Calculated properties

| compound | symmetry | case | lab value | functional | remark | calculated band gap [eV] |
|---|---|---|---|---|---|---|
| GaAlAsSb | P3m1 | - | - | HSE06 | - | 0.0 |
| AlCu | Pmmn | (001) surface, 5.2 Å film | bulk AlCu (C2/m): band gap 0 eV (metallic, no gap) | PBE+D4 | - | 0.0 |
| VFeBr6 | No. 146 | isolated sheet, 1 monolayer | - | rev-vdW-DF2 | not the ground state | 0.0 |
| Ga2SeS | No. 164 | isolated sheet, 1 monolayer | - | optB88-vdW | - | 2.2 |
| (10-11) HfZr4Se10 surface | No. 166 | d_slab = 8.5 Å | - | PBEsol | doubtful: the gap is so narrow that the bands may be crossed or inverted | 0.1 |
| Na2MnN2 | P-3m1 | - | - | r2SCAN | - | 0.0 |
| MgGeTe3 | No. 6 | - | - | HSE06 | - | 0.6 |
| W4SeS7 | R3m | sheet, 2 layers | - | HSE06@PBE | - | 1.9 |
| SnGeSeTe | Pm | sheet, 2 layers | - | HSE06@PBE | - | 0.5 |
| Mn2Fe3 | - | film with its surfaces parallel to the (100) planes, roughly 10 Å in thickness, a {211} face of the cubic parent, outermost manganese substituted with chromium | - | PBE | doubtful | 0.0 |
| NiPtMn2 | I4/mmm | - | - | r2SCAN | not the ground state | 0.0 |
| (110) TiTaSi4 surface | No. 22 | d_slab = 8.3 Å | - | PBE | - | 0.0 |